crystal; symmetry; case; method; remark; result
tantalum phosphide; I4_1md, no. 109; isolated 1.14 nm thick (001) slab, asymmetric slab of 8 atomic layers, ordered O adlayer (9 atoms/nm²) on the Ta-terminated top surface; r²SCAN; -; "relaxed d_1,2 (top layer = 1) 1.153 Å; relaxed d_2,3 (top layer = 1) 1.837 Å; relaxed d_3,4 (top layer = 1) 0.976 Å"
amorphous In-Ga-Zn oxide (In:Ga:Zn = 2:1:2); -; "H atom (neighbours In at 1.85 Å (which has 5 O), Zn at 2.03 Å (3 O); nearest O at 2.63 and 2.79 Å) at an O vacancy holding two H (charge 0; as two H on metals; the missing O was bonded to 2 In and 1 Zn; nearest metals Zn at 2.0 Å, In at 2.1 Å, Zn at 2.9 Å, In at 3.1 Å and Zn at 3.4 Å)"; HSE06 on r²SCAN geometries; "such values missed their lab check, which had only other elements; a learned potential made the glass; includes a lasting rearrangement of the glass"; "²H quadrupole coupling C_Q (eQV_zz/h) 0.037 MHz; electric-field-gradient (EFG) asymmetry η 0.44"
wurtzite ZnS doped with 41.7% Ca on the cation sites; -; stress-free, Zn28Ca20S48 SQS supercell, one configuration, monodomain; r²SCAN; not checked against measurements; effective thin-film piezoelectric constant d33,f, clamped in plane, along c 19.75 pm/V
SiBr2 on the Sc/Si-terminated ScSi(010) surface (c < a < b setting); -; -; rev-vdW-DF2; -; "smallest bond length between Br of the adsorbate and Sc of the surface 2.88 Å; minimum Si-Si bond length between adsorbate and surface 2.38 Å; smallest bond length between Si of the adsorbate and Sc of the surface 3.13 Å; maximum Br-Si bond length within the adsorbate 2.74 Å"
orthorhombic (Pca2_1) Hf0.5Zr0.5O2(001) ferroelectric capacitor with W(110) electrodes at zero bias; -; d = 8 cation planes, ordered, bcc W strained to the film, ideal abrupt interfaces, one domain, P counted from cubic fluorite, top interface with Nb in place of all outermost cations and 1/2 extra O per outermost cation, polarized away from the top interface; r²SCAN+rVV10; not checked against measurements; internal electric field along the film normal (positive along the polarization) 1.8 MV/cm
the gas-phase dissociation Si(OH)(OEt)2 → Si(OEt)2 + OH; -; -; CCSD(T)//ωB97X-D3(BJ); not checked against measurements; bond strength (BDE, 0 K) 3.35 eV
initially clean m-HfO2(-111) carrying 0.8 added HBr per nm²; -; recoil ejection of Br from the surface, one trajectory with 5.594 eV imparted along the outward normal to the topmost atom, Br, held to the surface by 3 Br-Hf bonds, 1.31 nm² surface cell at 0 K; r²SCAN molecular dynamics; -; "normal kinetic energy of the Br atom at 14.8 fs 5.07 eV; normal kinetic energy of the Br atom at 29.8 fs 4.31 eV; normal kinetic energy of the Br atom at 44.8 fs 3.71 eV; normal kinetic energy of the Br atom at 62.8 fs 3.18 eV; normal kinetic energy of the Br atom at 80.8 fs 2.80 eV"
Al(C2H5)2(EtCp) adsorbed on Al-terminated NiAl(100); -; -; optB88-vdW//rev-vdW-DF2; "the same calculation in rev-vdW-DF2 missed its lab check on binding energies; an adsorbate's ring lies on the surface, and has nearly left its metal; some starts fell apart, so it may be short-lived"; "ΔG_ads (harmonic approximation, 200 °C, 10 Pa) -1.45 eV; ΔG_ads (harmonic approximation, 300 °C, 10 Pa) -1.11 eV; ΔG_ads (harmonic approximation, 400 °C, 10 Pa) -0.77 eV"
anatase (titanium dioxide); -; Bi(Ti) defect, charge 0, spin 1/2, about D2d symmetry, nucleus: Ti with 6 O at 1.93 to 1.97 Å, 3.17 Å from the atom with the most spin, mean of 4 alike; PBEsol on HSE06 geometries; this charge is never the stable one; "⁴⁷Ti isotropic hyperfine coupling constant 2.05 MHz; axial component of the ⁴⁷Ti hyperfine tensor, (A∥ − a_iso)/2 0.45 MHz; C_Q(⁴⁷Ti) 14.9 MHz; spin density integrated over the atom's Voronoi cell 0.019 electrons"
(101) surface of α-cristobalite SiO2 with 4.9 Q³ silanols/nm²; -; band of the symmetric Ru-C stretch of C bonded to O and Ru (one mode per cell) at the reacting site after the step O-H* + RuCpEt(CO)2 → O-Ru(C5H5)(CO)2* + C2H6, computational cell 1.6 nm² in area; r²SCAN+rVV10; the product may have lower forms; "average length of the stretching bonds 1.868 Å; Cartesian interatomic force constant along the bond 12.3 eV/Å²"
oxygen vacancy (V_O) in the vicinity of the HfO2/GaN(0001) interface; -; 0.8 Å into the amorphous HfO2 from interface 1, the Ga face, (0001), of GaN against HfO2, total charge +1, reaction: H in the O vacancy → the vacancy + H on a nearby anion; r²SCAN + harmonic transition-state theory; "one path at one site in one model; the products have a lower arrangement; only H's modes are counted; no tunnelling; not checked against measurements"; "k_H/k_D for the reverse reaction at 125 °C 4.2; k_H/k_D for the reverse reaction at 400 °C 2.5"
S_Mo defect 2.4 Å beneath the Si-terminated hexagonal MoSi2(10-11) surface; -; sulfur relaxes away from the ideal site; r²SCAN+rVV10 on rescaled rev-vdW-DF2 geometries; "the same calculation in rev-vdW-DF2 missed its lab check on pure metals; metastable, as a structure with a displaced host atom lies over 1 eV lower"; "substitution energy of S for Mo (S referenced to gas-phase H2S minus H2, Mo to solid Mo) 3.97 eV; segregation energy ΔE_seg referenced to a like site 4.6 Å beneath the surface (negative values favour this site) -0.38 eV"
Ru atom inserted into amorphous WO3; -; defect charge +3, E_F at mid-gap, mean over cells (lowest-energy site in each); r²SCAN; "not checked against measurements; a learned potential made the glass; the glass settled further in some cells"; "formation energy in the Ru-rich limit (bulk Ru reference) -1.59 eV; solution energy relative to an isolated Ru atom -7.86 eV"
gaseous AlH2(vinyl); -; name: dihydrido(vinyl)aluminium; G0W0@ωB97X-D3(BJ)//ωB97X-D3(BJ); not checked against measurements; "binding energy of occupied level 2, counted from the highest, with levels of like energy grouped 10.8 eV; binding energy of occupied level 3, counted from the highest, with levels of like energy grouped 11.3 eV; binding energy of occupied level 4, counted from the highest, with levels of like energy grouped 13.6 eV; binding energy of occupied level 5, counted from the highest, with levels of like energy grouped 14.6 eV; binding energy of occupied level 6, counted from the highest, with levels of like energy grouped 16.0 eV; binding energy of occupied level 7, counted from the highest, with levels of like energy grouped 19.0 eV"
SiH3Cl adsorbed on the Si-terminated (10-12) face of NbSi2 after preadsorption of 7.8 CH3O species per nm²; -; slab area 1.53 × 10⁻¹⁴ cm² per cell; r²SCAN+rVV10//rev-vdW-DF2; "the same calculation in rev-vdW-DF2 missed its lab check on clean surfaces; the surface itself rearranges; an adsorbed state may be short-lived; it may split as it lands; it binds differently on the clean surface"; adsorption energy difference from the bare surface (positive if weaker) 0.79 eV
the gas-phase protolysis SiHClF2 + HF → SiHF3 + HCl; -; -; ωB97X-D3(BJ); -; "reacting Si-Cl bond length in reactant 1 2.02 Å; Mayer bond index for the Si-Cl bond that reacts in the first reactant 1.23; first reactant's Hirshfeld charge on silicon 0.52 e; bond distance d(H–F) (reactant 2, reacting bond) 0.93 Å; H-F Mayer BO (reacting bond, reactant 2) 0.97"
a 4-atom Fe cluster on bare β-Si3N4(0001); -; lowest form found, unreacted with the surface; r²SCAN+rVV10; "this method missed its lab check; an atom lies within the surface; the surface is metastable, as it has a lower form"; "island binding energy per atom with respect to well-separated adatoms (> 0 if bound) -0.17 eV; energy per atom relative to the bulk metal 0.22 eV; cluster binding energy per atom with respect to atoms in vacuum (> 0 if bound) 4.66 eV; dissociation energy into adsorbed 2-atom and 2-atom clusters 0.45 eV"
reaction Al(N(CH3)2)3* → Al(N(CH3)2)2* + N(CH3)2* on Al-terminated θ-CuAl2(001) precovered with 21.9 Cu per nm²; -; slab area 1.83 × 10⁻¹⁴ cm² per cell; r²SCAN+rVV10//rev-vdW-DF2; "the same calculation in rev-vdW-DF2 missed its lab check on clean surfaces' barriers; the surface itself rearranges; the layer has a lower arrangement that the search missed; the layer rearranges into a lower form than its reference; the layer is metastable"; activation energy from the adsorbed reactant 0.69 eV
solid La(C5H4SiMe3)3 (C5H4SiMe3 has SMILES C[Si](C)(C)c1cc[cH-]c1); -; orthorhombic molecular crystal in Pbca with 8 formula units in the unit cell; PBE0-D4//rev-vdW-DF2; the same calculation in rev-vdW-DF2 missed its lab check on differences between like compounds; "ΔE_sub (static, no vibrations) 132.1 kJ/mol; ΔH_sub(298 K) estimated as ΔE_static − 2RT 127.1 kJ/mol; D4 term of the sublimation energy excluding zero-point and thermal effects 151.1 kJ/mol"
clean Au(111); -; ordered monolayer of the phosphonic acid C12H11O3P (R-PO(OH)2 → RPO3H* + ½ H2, R = biphenyl-4-yl), 3.43 molecules per square nanometre, with 1 in the computational cell; rev-vdW-DF2; "this kind of calculation missed its lab check; without the herringbone reconstruction"; z_max(molecules) − z_max(uncoated surface), excluding H atoms 10.2 Å
InGaZnO4; P2/m; Sn on Ga's site next to Zn on Ga's site, with its cations ordered, net spin 1 μB at charge +1 and 0 μB at charge 0; HISS; -; "ΔQ (+1/0) 3.40 amu^½ Å; maximum ionic displacement between the +1 and 0 charge states 0.19 Å"
CH3 adsorption on CoAl(110) terminated by both Al and Co, bearing 6.6 preadsorbed CH3 per nm²; -; slab area 0.91 × 10⁻¹⁴ cm² per cell; rev-vdW-DF2; this method missed its lab check on clean surfaces; "chemisorption or physisorption energy (negative if bound) -1.49 eV; adsorption energy difference from the bare surface (positive if weaker) 0.81 eV"
the reaction RhH(CO)4* → Rh(CO)4* + H* on Rh(111); -; -; harmonic transition-state theory on optB88-vdW//rev-vdW-DF2; "the same calculation in rev-vdW-DF2 missed its lab check on barriers; a bond is so stretched that an adsorbate may be little more than its pieces; it probably has a faster way to split"; "lg(k_fwd/s⁻¹) at 200 °C 12.8; lg(k_fwd/s⁻¹) at 300 °C 12.9; lg(k_fwd/s⁻¹) at 400 °C 12.9"
a-GaZnO (Ga:Zn = 1:2); -; O atom (bonded to 1 Ga and 3 Zn at 1.87 to 2.18 Å) (the lower in coupling of 2 such), quenched, defect-free, sample ID 4; r²SCAN with semicore states; "such values missed their lab check; a learned potential made the glass"; ¹⁷O quadrupole coupling C_Q (eQV_zz/h) -2.48 MHz